Computed values

formula & symmetry & case & functional & remark & result \\
\hline
F-doped silicon oxide (SiOF) with 7 at.% F (amorphous Si36F8O68 model) & - & reaction Si-O + H2 → Si-H + H-O of one molecule with one Si-O bond, for a single 1.62 Å bond selected for its low transition-state energy, attacked Si coordinated by 1 F and 3 O, leaving O by 2 Si, Si–O–Si angle 122° & transition-state theory on r2SCAN+rVV10 & not checked against measurements; the glass is a bond-switching model; may be several orders of magnitude too high; no tunnelling or back reaction & log10 of the rate constant in s⁻¹ (once the molecule is beside the bond, 25 °C) -29.0; log10 of the rate per bond in s⁻¹ (in equilibrium with the gas at 1 bar, 25 °C) -32.6 \\
a free-standing (001) film of 4 cation layers cut from non-polar orthorhombic (Pbcn) HfO2 & - & indexed on a 4.9 × 5.7 × 5.2 Å cell, bare & LDA on r2SCAN+rVV10 geometries & not checked against measurements & surface energy (mean of both faces) 1.86 J/m2; energy relative to the bulk monoclinic (P21/c) phase 995.2 meV per cation; energy of the crystal that it was cut from relative to the bulk monoclinic (P21/c) phase 184.9 meV per cation; magnitude of the difference between its faces' vacuum levels 0.00 eV \\
bixbyite In2O3 & Ia-3 & vacancy of In, charge +2, spin 3/2, on the In site with 6 O at a mean 2.19 Å, about C2 symmetry, nucleus: O with 1 O at 1.31 Å and 1 In at 2.47 Å, 3.51 Å from the atom with the most spin, mean of 2 alike & HSE06 & a lower, rearranged state exists; the state is in doubt; the ground state is unsure & isotropic ¹⁷O hyperfine coupling a -15.9 MHz; axial ¹⁷O hyperfine coupling b (A∥ = a + 2b) -28.0 MHz; net spin on the atom (in its Voronoi cell) 0.480 electrons; net s spin on the atom (in its PAW sphere) 0.009 electrons; net p spin on the atom (in its PAW sphere) 0.399 electrons \\
Si-doped orthorhombic Pbcn HfO2 with 6.25% of cation sites doped & - & εxx = εyy = -1% referred to the polar phase's (001) plane, this phase's own lowest-energy orientation, one SQS realization, Hf30Si2O64 & HSE06 on r2SCAN+rVV10 geometries & not checked against measurements & theoretical band gap (counting any defect levels) 6.09 eV \\
the gas-phase dissociative ionization e⁻ + AsH2(tBu) → AsH(tBu) + H⁺ + 2 e⁻ & - & - & r2SCAN-D4//ωB97X-D3(BJ) & not checked against measurements & thermochemical threshold energy at 0 K 16.64 eV \\
bare (0001)-oriented ruthenium surface & - & Hf atom (in C11H13Hf; bonded to H and 11 C, and to 2 Ru of the surface) of reacted HfCp2Me2 (split into C11H13Hf (on Ru) and CH3 (on Ru)), 0.99 nm⁻² coverage & PBEsol ΔSCF on r2SCAN+rVV10 geometries & its lab check passed, but had no case like this; its calibration, in a metal, may not carry over; other products may be lower; less sure for a transition metal in a compound & core-level Hf 4f7/2 binding energy (from the Fermi level, calibrated to one measured line) 15.41 eV \\
the aqueous half-reaction [Pt(OH)2(H2O)4]²⁺ + 2 e⁻ ⇌ [Pt(OH)2(H2O)2] + 2 H2O & - & - & r2SCAN-D4/SMD//B3LYP-D4 with no outer waters and a literature proton hydration energy & the same calculation in ωB97M-V/SMD missed its lab check; the method's mean absolute error on like measurements is 0.26 V & standard reduction potential vs SHE 0.94 V \\
amorphous SiO2 slab bearing 4.1 OH per square nanometer of surface & - & band of the antisymmetric deformation of CH3 bonded to N (mixed with the umbrella of CH3 bonded to N; 8 modes per cell) at the reacting site before the step O-H* + O-Hf(C5H5)(NMe2)2* → (O)2Hf(C5H5)(NMe2)* + HNMe2 (earlier: HfCp(NMe2)3 binds at O-H and loses NMe2 as HNMe2), 1.5 nm² supercell & rev-vdW-DF2 & such values missed their lab check in r2SCAN+rVV10; one small patch, and a learned potential made the glass & harmonic wavenumber (intensity-weighted mean) 1434 cm-1 \\